Calculated properties

When CdFe4V2O12 (Cmce) is calculated with r2SCAN+U, the largest site-resolved magnetic moment is 3.80 μB, the saturation magnetization is 0.00 T and the magnetic energy difference ΔE = E_other − EFM (lowest-energy other order) is -227 meV per magnetic atom.
We ran r2SCAN+rVV10 on GeTa2O7 (P4_2/mmc) and found that its atomic volume is 12.6 Å³/atom.